Computed values

We ran DD-PBE0 on HSE06 geometries on an Os_Hf center in baddeleyite-type hafnium oxide (charge +1, spin 3/2, about C1 symmetry, nucleus: Hf with 7 O at 2.04 to 2.21 Å, 3.19 Å from the atom with the most spin) and found that its net spin on the atom (in its Voronoi cell) is 0.003 electrons.